Computed values

dicobalt hexacarbonyl tert-butylacetylene adsorbed on TiN(111), with a full layer of O in the places of the next N, and H on one O in three, adsorbed without dissociation, 0.62/nm²; r2SCAN+rVV10 (remark: an idealized termination); closest H···O hydrogen-bonding contact, surface O-H as donor 2.07 Å; largest change in Co-Co bond length on adsorption 0.029 Å; largest adsorption-induced change in Co-C bond length 0.015 Å
H$_{2}$Se on an amorphous Al$_{2}$O$_{3}$ film surface with [OH] = 7.2 nm⁻², adsorbed without dissociation, 0.90/nm²; r2SCAN+rVV10 (remark: one small patch, and a learned potential made the glass; the surface is metastable, as it has a lower form); smallest H-acceptor separation among surface-donated O-H···Se hydrogen bonds 2.45 Å; largest adsorption-induced change in Se-H bond length 0.024 Å
MeSH adsorbed on α-quartz SiO2(0001) with 9.7 geminal silanols per nm², adsorbed without dissociation, 0.70/nm²; r2SCAN+rVV10; smallest H-acceptor separation among surface-donated O-H···S hydrogen bonds 2.14 Å; largest adsorption-induced change in S-H bond length 0.004 Å; largest adsorption-induced change in S-C bond length 0.002 Å; largest adsorption-induced change in C-H bond length 0.001 Å
SiH$_{2}$Cl$_{2}$ adsorbed on Si(100)-(2×1) with one OH and one H per dimer, all OH on the same side of the row, adsorbed without dissociation, 0.85/nm²; r2SCAN+rVV10; smallest H-acceptor separation among surface-donated O-H···Cl hydrogen bonds 2.33 Å; largest adsorption-induced change in Si-Cl bond length 0.025 Å; largest adsorption-induced change in Si-H bond length -0.006 Å
Ti(OiPr)4 adsorbed on 4H-SiC(0001), with one OH on each top Si atom, coverage 0.56 per nm², intact; r2SCAN+rVV10 (remark: an idealized termination); closest H···O hydrogen-bonding contact, surface O-H as donor 1.82 Å; largest adsorption-induced change in Ti-O bond length -0.033 Å; largest adsorption-induced change in C-O bond length 0.013 Å
pyrrole adsorbed on β-Si3N4(0001) with 6.0 NH2 and 6.0 NH per nm², adsorbed without dissociation, 0.67/nm²; r2SCAN+rVV10; r$_{min}$(H···N), hydrogen bond N–H···N with adsorbate as H donor 2.16 Å; largest adsorption-induced change in N-H bond length 0.011 Å